{"formula": "reaction Rh(Me-amd)(CO)* → Rh(CO)* + Me-amd* on Rh(111)", "case": "Me-amd: N,N'-dimethylacetamidinate", "xc": "r²SCAN+rVV10//rev-vdW-DF2", "remark": "this method puts whole depositions too far uphill; the slab's lower magnetic state isn't used", "reaction energy (each species adsorbed separately) [eV]": 0.54}
{"formula": "AlH3(N(CH3)3)(a) → AlH3(a) + N(CH3)3(a) on mixed Al/Ni-terminated NiAl (110)", "xc": "rev-vdW-DF2", "remark": "this method puts whole depositions too far uphill", "reaction energy (each species adsorbed separately) [eV]": 0.21}
{"formula": "Al2O3 with an amorphous structure", "case": "reaction Al-O + HBr → Al-Br + H-O of one molecule with one Al-O bond, at one 1.74 Å bond picked as typical, with the attacked Al bonded to 4 O, and the leaving O to 3 Al at angles of 114° and 116° to the bond", "xc": "r²SCAN+rVV10", "remark": "this method missed its lab check on reaction energies; a learned potential made the glass; other bonds change too; the search is unsure in glasses with a metal; the attacked bond doesn't fully break", "reaction energy (from the free gas and the empty glass, negative if favourable) [eV]": 1.12}
{"formula": "MoO(OH)I2* → MoOI2* + OH* on Mo(111)", "xc": "r²SCAN+rVV10//rev-vdW-DF2", "remark": "this method puts whole depositions too far uphill; a bond is so stretched that an adsorbate may be little more than its pieces", "reaction energy (each species adsorbed separately) [eV]": 0.11}
{"formula": "Al(CH3)2ClF* → Al(CH3)2Cl* + F* on Al/Ir-terminated IrAl(110)", "xc": "RPBE//rev-vdW-DF2", "remark": "this method puts whole depositions too far uphill", "reaction energy (each species adsorbed separately) [eV]": 0.12}
{"formula": "a-InGaZnO4 slab with 6.9 surface OH per nm²", "case": "reaction [C4H9S]* + MoO2Cl2 → Cl* + [C4H9S]MoO2Cl at a full inhibitor layer of butanethiol (bound by BuSH + OH* → C4H9S* + H2O; 5.2 per nm²), less one molecule per cell,, 1.16 nm² cell", "xc": "optB88-vdW//r²SCAN+rVV10", "remark": "not checked against measurements; one patch of a glass that a learned potential made; the separated products may be too high; the slab has a lower form", "reaction energy (from the separated reactants to the separated products) [eV]": 0.34}
{"formula": "fluorinated monoclinic ZrO2(-111), with 18.0 F per nm²", "case": "etch step *ZrF4 + *O + HF(g) + H2O(g) → *ZrF4-F + *O-H + H2O(g) (HF splitting its H-F bond over ZrF4 and O, with H2O as the proton's relay), at a site with one Zr that starts bonded to O at 1.97, O at 1.99, O at 2.24, F at 2.02, F at 2.07, F at 2.16 and F at 2.36 Å, 1.33 nm² cell", "xc": "RPBE//r²SCAN+rVV10", "remark": "not checked against measurements; the surface is metastable, as it has a lower form", "reaction energy (from the separated reactants to the separated products) [eV]": 1.28}
{"formula": "the reaction SiFI* → SiI* + F* on Si-terminated IrSi(011) (axes b < a < c)", "xc": "r²SCAN+rVV10//rev-vdW-DF2", "remark": "not checked against measurements; an adsorbate has partly split", "reaction energy (each species adsorbed separately) [eV]": 0.15}
{"formula": "bare Ru(0001)", "case": "reaction EtI → I* + C2H5* (EtI = iodoethane), 1.01 nm² cell", "xc": "r²SCAN+rVV10", "remark": "not checked against measurements", "reaction energy (from the separated reactants to the adsorbed products) [eV]": -3.34}
{"formula": "hydroxylated (101) face of α-cristobalite (SiO2) bearing 4.9 Q³ silanols per nm²", "case": "etch step (*O)SnF3 + HF(g) + H2O(g) → *OH + H2O(g) + SnF4(g) (HF breaking the last Sn-O back bond, with H2O as the proton's relay; once the site has reacted with 2 HF; Sn in place of the reacting Si atom; the site also has a dative bond to *OH), 1.63 nm² cell", "xc": "rev-vdW-DF2//r²SCAN+rVV10", "remark": "not checked against measurements; other bonds change too", "reaction energy (from the separated reactants to the separated products) [eV]": 0.89, "reaction energy (from the separated reactants to the adsorbed products, before desorption) [eV]": -1.10}
{"formula": "otherwise H-covered Si(001)-2×1 with rebonded SB steps", "case": "reaction Ge2H6(g) → GeH3* + GeH3* (dissociative adsorption) at the two atoms of the upper terrace's last dimer (bare Si and bare Si), 4.73 nm² cell", "xc": "r²SCAN+rVV10", "remark": "not checked against measurements; other bonds change too; the product isn't quite the equation's", "reaction energy (from the separated reactants to the product) [eV]": -1.21}
{"formula": "Si3H8* dissociation to SiH3SiHSiH3* + H* over Si-precovered, Si-terminated tetragonal MoSi2(112) (16.9 adatoms/nm²)", "case": "1.24 nm² cell", "xc": "r²SCAN+rVV10//rev-vdW-DF2", "remark": "not checked against measurements; the surface itself rearranges; the layer rearranges into a lower form than its reference; the layer has a lower arrangement that the search missed", "reaction energy (each species adsorbed separately) [eV]": -1.60}
{"formula": "SiN(CH3)2* + H* → HN(CH3)2* + Si* on the mixed nickel–silicon-terminated (111) surface of NiSi", "xc": "r²SCAN+rVV10//rev-vdW-DF2", "remark": "not checked against measurements", "reaction energy (each species adsorbed separately) [eV]": 0.05}
{"formula": "pristine TiN(100)", "case": "reaction [C2H3O2]* + MoCp2H2 → H* + [C2H3O2]MoH(C5H5)2* (MoCp2H2 = bis(cyclopentadienyl)dihydridomolybdenum) at a full inhibitor layer of acetic acid (bound by AcOH → C2H3O2* + ½ H2; 5.6 per nm²), less one molecule per cell,, 1.78 nm² cell", "xc": "rev-vdW-DF2//r²SCAN+rVV10", "remark": "not checked against measurements; a spectator ligand has slipped on or left its metal", "reaction energy (from the separated reactants to the adsorbed products) [eV]": 1.69}
{"formula": "reaction Rh(acac)(CO)2* + H* → Rh(CO)2* + Hacac* on Si-terminated MnP-type RhSi(011) (axes b < a < c)", "case": "Hacac: acetylacetone (enol), acac: acetylacetonate", "xc": "RPBE//rev-vdW-DF2", "remark": "this method puts whole depositions too far uphill", "reaction energy (each species adsorbed separately) [eV]": -0.50}
{"formula": "a-Si3N4 slab terminated by NH2 (4.3 nm⁻²) and NH (4.3 nm⁻²)", "case": "reaction N-H* + SiMe3(OMe) → N-SiMe3* + MeOH (SiMe3(OMe) = methoxytrimethylsilane), 1.16 nm² cell", "xc": "rev-vdW-DF2//r²SCAN+rVV10", "remark": "not checked against measurements; its edge-sharing tetrahedra may be unusually reactive; one patch of a glass that a learned potential made; the slab has a lower form", "reaction energy (from the separated reactants to the adsorbed products) [eV]": -0.13, "reaction energy (from the separated reactants to the separated products) [eV]": 0.22, "desorption energy of the gaseous product [eV]": 0.36}
{"formula": "CH3CH2CH2(ads) → CH3CHCH2(ads) + H(ads) on the Cu(111) surface", "xc": "optB88-vdW//rev-vdW-DF2", "remark": "not checked against measurements", "reaction energy (each species adsorbed separately) [eV]": 0.02}
{"formula": "RuAl(110) with 9.0 F per nm² on its terrace", "case": "etch step *AlF + *F → AlF2(g) (the Al is an adatom, and takes F from the terrace), 1.00 nm² cell", "xc": "r²SCAN+rVV10", "remark": "not checked against measurements; r2SCAN+rVV10's magnetism here may be an artefact", "reaction energy (to the adsorbed products, before desorption) [eV]": -0.35}
{"formula": "reaction Ir(C2H4)(acac)* → Ir(acac)* + C2H4* on Ir(211)", "case": "acac: acetylacetonate", "xc": "rev-vdW-DF2", "remark": "this method puts whole depositions too far uphill", "reaction energy (each species adsorbed separately) [eV]": -0.40}
{"formula": "dissociation of adsorbed SiBrCl2 into SiCl2* and Br* on Si-terminated TaSi2(10-12)", "xc": "rev-vdW-DF2", "remark": "not checked against measurements", "reaction energy (each species adsorbed separately) [eV]": -0.28}
{"formula": "dissociation of adsorbed SiFI3 into adsorbed SiFI2 and adsorbed I on the Ru/Si-terminated (110) surface of CsCl-type RuSi", "xc": "RPBE//rev-vdW-DF2", "remark": "not checked against measurements", "reaction energy (each species adsorbed separately) [eV]": -1.80}
{"formula": "borophosphosilicate glass with three B and two P to 14 Si (modelled as Si28B6P4O75)", "case": "reaction P-O + H2 → P-H + H-O of one molecule with one P-O bond, at one 1.57 Å bond picked for a low product, with the attacked P bonded to 4 O, and the leaving O to 1 P and 1 Si at an angle of 163° to the bond", "xc": "PBE0-D3(BJ) on r²SCAN+rVV10 geometries", "remark": "the same calculation in r2SCAN+rVV10 missed its lab check on reaction energies; the glass is a bond-switching model", "reaction energy (from the free gas and the empty glass, negative if favourable) [eV]": -0.28}
{"formula": "GeO2 with an amorphous structure", "case": "reaction Ge-O + H2 → Ge-H + H-O of one molecule with one Ge-O bond, mean over 3 typical bonds", "xc": "rev-vdW-DF2 on r²SCAN+rVV10 geometries", "remark": "the same calculation in r2SCAN+rVV10 missed its lab check on reaction energies; a learned potential made the glass; reducing the cations instead may be far more favourable", "reaction energy (from the free gas and the empty glass, negative if favourable) [eV]": 0.43}
{"formula": "a-HfO2 slab with 6.7 surface OH per nm²", "case": "reaction O-H* + HfCp2Me2 → O-Hf(C5H5)2Me* + CH4 (HfCp2Me2 = bis(cyclopentadienyl)dimethylhafnium) at a full inhibitor layer of acetylacetone (enol) (bound by Hacac + OH* → C5H7O2* + H2O; 3.3 per nm²), less one molecule per cell,, 1.19 nm² cell", "xc": "HSE06-D3(BJ)//r²SCAN+rVV10", "remark": "not checked against measurements; one patch of a glass that a learned potential made", "reaction energy (from the separated reactants to the adsorbed products) [eV]": 0.26}